formula, space group, functional, energy of formation [eV per atom]
MnWICl4, C2, r2SCAN+U, -1.09